DFT results

TiVC₂, (112̄0) thin film, slab thickness of about 7 Å, surface indexed in the ordered cell; DFT-HSE06 (remark: doubtful); electron work function: 3.99 eV
FrICl₂ in R3̄m, No. 166; SG4; Debye characteristic temperature from elastic data: 105.2 K
CoNi3 in P4/mmm, (110) surface, 6.9 Å film; DFT (LDA) (remark: doubtful: it includes the strain energy of another functional's geometry); surface energy γ: 2.99 J/m^2
La₂Au₄Ag₃ in Fmmm, No. 69, (0 0 1) surface plane, 14.5 Å thick film; DFT-HSE06 (remark: doubtful); DOS near EF (about ±0.2 eV): 0.385 states/eV per atom